Computed values

compound  symmetry  functional  remark  result
BeSiO3  Pbcm  G0W0 with the Bethe-Salpeter equation (from r²SCAN)  estimated for the indirect exciton, with the direct one at 8.57 eV  computed G0W0+BSE optical gap 8.37 eV
KLi2BO3  Pnma  G0W0 with the Bethe-Salpeter equation (from r²SCAN)  -  computed G0W0+BSE optical gap 6.56 eV; lowest direct exciton energy (G0W0+BSE) 6.56 eV; computed excitonic binding energy entering the optical bandgap 1.12 eV
ScHCl2  P6_3/mmc  G0W0 with the Bethe-Salpeter equation (from r²SCAN)  -  computed G0W0+BSE optical gap 4.44 eV; lowest direct exciton energy (G0W0+BSE) 4.46 eV; computed excitonic binding energy entering the optical bandgap 0.63 eV
In3YCl6  P2_1/c  G0W0 with the Bethe-Salpeter equation (from r²SCAN)  estimated for the indirect exciton, with the direct one at 4.16 eV  computed G0W0+BSE optical gap 3.96 eV
lithium oxalate (Li2C2O4)  P-1  G0W0 with the Bethe-Salpeter equation (from r²SCAN)  estimated for the indirect exciton, with the direct one at 4.39 eV  computed G0W0+BSE optical gap 4.13 eV
CaSHBr  P6_3mc  G0W0 with the Bethe-Salpeter equation (from r²SCAN)  -  computed G0W0+BSE optical gap 5.73 eV; lowest direct exciton energy (G0W0+BSE) 5.73 eV
SrB2O3F2  P31m  G0W0 with the Bethe-Salpeter equation (from r²SCAN)  estimated for the indirect exciton, with the direct one at 10.07 eV  computed G0W0+BSE optical gap 9.95 eV
RbInBr2  Pnma  G0W0 with the Bethe-Salpeter equation (from r²SCAN)  estimated for the indirect exciton, with the direct one at 4.33 eV  computed G0W0+BSE optical gap 4.02 eV